First-principles data

r²SCAN predicts that Sr5SSe4 in I4/mmm has a cell length a of 4.406 Å and a cell length c of 31.13 Å.
GGA-PBEsol predicts that a neutral Nb-on-Ag antisite (Nb_Ag) in Nb2Co3Ag in Ama2, No. 40 (supercell of 36 atoms) has an average displacement of first-nearest-neighbor atoms away from the defect site of -0.007 Å and a largest displacement of a host atom of 0.186 Å.
GGA-PBEsol gives the (11-20) face of LaPbSbO6 in P312, No. 149 (d_slab = 5.5 Å) a specific surface energy of 0.99 J/m².
r2SCAN+D3(BJ)+SOC predicts that AuAg5 in P4/mmm has an average DOS within approximately ±0.2 eV of the Fermi level of 0.247 states/eV per atom.
GGA-PBEsol predicts that TiPt2Cu in P4/mmm, No. 123 has a lowest optical phonon frequency at Γ (imaginary shown as negative) of 102.0 1/cm.
HSE predicts that the (10-11) face of Zr3O2 in R-3c, No. 167 (d_slab = 9.2 Å) has an E_vac − E_F of 2.81 eV.
HSE predicts that Ta replacing Sc (Ta_Sc) (14-fold site) in Sc3CoCu2 in P4/mmm, No. 123 (substituted fraction x = 1/12) has an average DOS within approximately ±0.4 eV of the Fermi level of 0.518 states/eV per atom, a spin polarization near E_F of 7.33 %, a total spin moment m_s of the cell of 3.255 μ_B and a max. atomic spin moment m_s of 1.704 μ_B.
MACE-MPA-0 (machine-learned potential) predicts that a neutral Mg vacancy (11-fold site) in SrMg6Au4 in P-6m2 (33-atom cell, from the pure elements) has a defect formation enthalpy ΔH_f of 1.39 eV.
LDA gives Ir replacing Ge (Ir_Ge) in Hf3Ge2 in P4/mbm, No. 127 (substituted fraction x = 1/12) (remark: doubtful: it includes the strain energy of another functional's geometry) a substitution energy of 0.63 eV.
rev-vdW-DF2 predicts that Ta replacing Ru (Ta_Ru) in Ca2Ru2O7 in I4_1/amd, No. 141 (substituted fraction x = 1/8) has an average DOS within approximately ±0.4 eV of the Fermi level of 0.594 states/eV per atom.
GGA-PBEsol gives the (100) face of tetragonal Na3SbS4 in P-42_1c, No. 114 (d_slab = 10.6 Å) a VBM depth below vacuum of 6.14 eV.
r²SCAN gives As replacing Bi (As_Bi) in skippenite (Bi2Se2Te) in R-3m, No. 166 (substituted fraction x = 1/14) (remark: doubtful: it includes the strain energy of another functional's geometry) a substitution energy of 0.88 eV.
WC predicts that CaRuCoSi2 in I-4m2 has an average DOS within approximately ±0.2 eV of the Fermi level of 0.543 states/eV per atom.
r²SCAN predicts that a neutral La-on-Sr antisite in SrLa2InN in P4/mmm (30-atom cell) has an average displacement of first-nearest-neighbor atoms away from the defect site of -0.120 Å and a largest displacement of a host atom of 0.120 Å.
r2SCAN+D3(BJ)-ATM+SOC gives the (11-20) face of LaIrZn in P-6m2, No. 187 (d_slab = 4.3 Å) a computed E_gap of 0.00 eV.
HSE gives the (010) face of SnGeSeTe in Cc, No. 9 (d_slab = 8.4 Å) (remark: doubtful: it includes the strain energy of another functional's geometry) a specific surface energy of 0.15 J/m².
LDA predicts that the (110) surface of Cu2HgSiSe2Te2 in Fmm2 (11.8 Å film) has an E_vac − E_F of 5.26 eV.
r²SCAN gives a neutral Se-on-S antisite (Se_S) in BaAg2GeSSe3 in P1, No. 1 (32-atom cell, μ_i = μ_i(pure element)) a defect formation enthalpy ΔH_f of 0.19 eV.
mBEEF gives Sc replacing Ta (Sc_Ta) in monoclinic LaTaO4 in P2_1/c, No. 14 (substituted fraction x = 1/4) (remark: doubtful: it includes the strain energy of another functional's geometry) a substitution energy of 3.48 eV.
optB88-vdW gives the (110) face of Sr2MgBi2 in Cmc2_1, No. 36 (d_slab = 14.1 Å) a VBM depth below vacuum of 2.67 eV.
HSE predicts that MoWRh6Al4 in I4/mmm has an average volume per atom of 13.5 Å³ per atom.
PET-OMat-S (machine-learned potential) predicts that Sc6GeTe3S2 in C2 has an isotropic aggregate V_S of 2.726 km/s and a θ_D from elastic constants of 321.1 K.
r2SCAN+D3(BJ)-ATM+SOC gives the (001) face of Nb2VC2 in C2/m, No. 12 (d_slab = 22.1 Å) an average DOS within approximately ±0.2 eV of the Fermi level of 0.495 states/eV per atom.
SCAN0 predicts that chalcopyrite AgGaSe2 in I-42d has a computed width of the largest electronic gap close to E_F of 2.185 eV and a computed electronic gap between occupied and empty levels of 2.185 eV. Measurements on it find a band gap of 1.8 eV (chalcopyrite, 298 K, direct).